First-principles data

crystal & case & method & remark & result \\
\hline
8-formula-unit anatase TiO2 cell containing 2 La_Ti and 2 Cl_O & lowest-energy configuration found, relaxed to zero stress, space group P-1 & r2SCAN+rVV10 & not checked against measurements; the anatase cell is probably only metastable; the anatase cell is partly reconstructed & average distance from La to its bonded neighbors 2.450 Å; effective coordination number (ECN) of lanthanum 5.9; average distance from Ti to its bonded neighbors 1.897 Å; effective coordination number (ECN) of titanium 4.6 \\
perovskite LaScO3 & (001) film at -1% biaxial strain, space group P21/m & r2SCAN+rVV10 & not checked against measurements & average distance from La to its bonded neighbors 2.512 Å; d_min of La bonds 2.369 Å; effective coordination number (ECN) of lanthanum 6.7; maximum displacement d_max of La from its ideal site 0.26 Å; average distance from Sc to its bonded neighbors 2.089 Å; d_min of Sc bonds 2.072 Å \\
perovskite compound LaAlO3 & stress-free, space group Imma & r2SCAN+rVV10 & not checked against measurements & average distance from La to its bonded neighbors 2.650 Å; effective coordination number (ECN) of lanthanum 11.4; average distance from Al to its bonded neighbors 1.896 Å; effective coordination number (ECN) of aluminum 6 \\
perovskite LaLuO3 & (001) film at -3% biaxial strain, space group P21/m & r2SCAN+rVV10 & not checked against measurements & average distance from La to its bonded neighbors 2.468 Å; d_min of La bonds 2.337 Å; effective coordination number (ECN) of lanthanum 6; maximum displacement d_max of La from its ideal site 0.31 Å; average distance from Lu to its bonded neighbors 2.162 Å; d_min of Lu bonds 2.126 Å \\